DFT results

francium manganese chloride Fr₂MnCl₄ in I4/mmm
functional: r2SCAN+rVV10
maximum local spin moment: 4.549 Bohr magnetons

Y-Ag-Ga compound Y₃Ag₃Ga₈ in C2/m
functional: rMS-RPBEl
mean density of states in a window of roughly ±0.4 eV centred on EF: 0.282 states/eV per atom

(010) ordered CdS₀.₇₅Se₀.₂₅ surface in Pmn2₁, 14.4-Å-thick slab
functional: r²SCAN
γ_surf: 0.39 J m⁻²

indium aluminum antimonide InAl₂Sb₃ in Imm2, (010) surface plane, 13.3-Å-thick slab
functional: DFT-LDA
calculated band-gap energy: 0.65 eV

Mg2SSe in I-42d, I substituting for S, 10% I
functional: HSE
calculated width of the largest electronic gap close to EF: 3.770 eV
calculated HOMO-LUMO energy gap ΔEHL: 0.000 eV

Hf-Nb-Ir compound HfNb₂Ir₉ in P-3m1
functional: r²SCAN
B0: 326 GPa

zirconium molybdenum nitride Zr₃Mo₃N₄ in R32, tungsten substitutional on zirconium, on 1 of 12 sublattice sites
functional: GGA-PBEsol
substitution energy: 2.40 eV

NaScIn2Cl6 in R3
functional: r²SCAN
a: 7.336 Å
length of lattice vector c: 17.64 Å